| Formula | Symmetry | System | Functional | Remark | Result | experiment |
|---|---|---|---|---|---|---|
| (0001)-oriented SbSiTe3 surface | R-3 | - | r2SCAN+rVV10 | - | surface energy 0.1 J/m2 | - |
| ordered Hf0.75Ti0.25C | Cmmm | - | r²SCAN | - | shear modulus 192 GPa; Young's modulus 456 GPa | - |
| ordered Zr0.5Ti0.5C | R-3m | - | r²SCAN | - | net magnetic moment 0.0 μB/atom | - |
| (311)-oriented MnO4V2 surface | Fd-3m | - | r²SCAN | - | surface energy 1.4 J/m2 | - |
| FePt5 | Cmmm | - | r²SCAN | - | net magnetic moment 0.9 μB/atom | - |
| cotunnite-type CaH2 | - | - | diffusion Monte Carlo on cohesion (with LDA's fixed nodes) | - | cohesive energy by diffusion Monte Carlo 2.83 eV per atom | cohesive energy 2.75 eV per atom |
| Dy2PdGe | P21/m | - | r²SCAN | - | formation energy -1.0 eV/atom | - |
| O12Sc4Zr3 | P-1 | - | r²SCAN | - | bulk modulus 193 GPa | - |
| GeTiTm | P4/nmm | - | r2SCAN+DMFT at 600 K with a fixed double counting | 4f levels left out | magnetic ions' share of the states at the poorer edge of the gap by DMFT, taken as 0 if there is no gap or a wide band sets it 0.00 % | - |
| CsLi2(OH)3 | P21/m | - | HSE06 | - | volume 12 Å³/atom | - |
| CeMo6S8 | R-3 | (10-11) surface | r2SCAN+rVV10 | - | work function 4.6 eV | - |
| Cd2HgSeTe2 | Cmc21 | - | G0W0 with spin-orbit coupling | - | calculated band gap 0.8 eV | - |
| Nb2CoB2 | Immm | - | r²SCAN | - | density 7.99 g/cm³; energy above competing phases 42 meV/atom; cohesive energy 6.63 eV/atom; states at Fermi level 0.45 per eV per atom | - |
| Pr2CuFeO6 | P21/c | - | r2SCAN+U | 4f moments left out | net magnetic moment 0.3 μB/atom | - |
| As2CuGa3Se2 | P-4m2 | - | HSE06 | - | calculated least direct gap 1.04 eV | - |
| AsNaO4Sr | P61 | - | HSE06 | - | calculated least direct gap 5.57 eV | - |
| Al4Fe2O9 | P-3c1 | - | HSE06 | - | largest atomic moment 4.00 μB; magnetisation 0.00 T; lead of parallel spins over the best other order -1 meV per magnetic atom | - |
| Ti3O5 | C2/m | - | r²SCAN | - | shear modulus 82 GPa; Young's modulus 215 GPa | - |
| (121)-oriented OV surface | Pmmn | - | r²SCAN | - | surface energy 1.9 J/m2 | - |
| AlCoFe4 | P3m1 | - | r²SCAN | - | shear modulus 71 GPa; Young's modulus 187 GPa | - |
| SbAs3Te6 | P21/m | - | r2SCAN+rVV10 | - | net magnetic moment 0.0 μB/atom | - |
| L12 GeMn3 | Pm-3m | - | r²SCAN | - | density 7.11 g/cm³; energy above competing phases 23 meV/atom; states at Fermi level 0.55 per eV per atom | - |
| Mn2O6Pb | P-31m | - | r2SCAN+U | - | volume 11 Å³/atom | - |
| Pd5P | C2/m | - | r²SCAN | - | volume 15 Å³/atom | - |
| RbNaPbO3 | C2/c | - | DD-r2SCANH with spin-orbit coupling | - | excess of the least direct gap over the band gap by DD-r2SCANH 0.00 eV | - |
| AlCHf2 MAX phase | P63/mmc | - | r²SCAN | - | formation energy -0.8 eV/atom | - |
| MoO4Zr | I41/amd | - | r2SCAN+U | - | bulk modulus 271 GPa | - |
| Tm2IrGa3 | Cm | - | r²SCAN | - | volume 19 Å³/atom | - |
| Zn5Se4S | R3m | (11-20) surface | r2SCAN+rVV10 | - | surface energy 0.6 J/m2 | - |
| Na2PtS2 | Cmc21 | - | a photovoltaic cell's simulation (drift-diffusion, with HSE06's gap and AMSET on r2SCAN's bands) | - | cell efficiency under the laser at 405 nm 48.2 %; fill factor under the laser at 405 nm 86 %; short-circuit current per watt under the laser at 405 nm 320 mA/W; open-circuit voltage under the laser at 405 nm 1.76 V | - |
| FeMnSi2 | P21 | - | r2SCAN+DMFT at 600 K with a fixed double counting, paramagnetic | - | paramagnet's gap by DMFT 0.0 eV; largest instantaneous local moment along one axis by DMFT 1.85 μB; lasting local moment by DMFT 0.47 μB | - |
| Co2Fe8Ga | C2/m | - | r²SCAN | - | bulk modulus 174 GPa | - |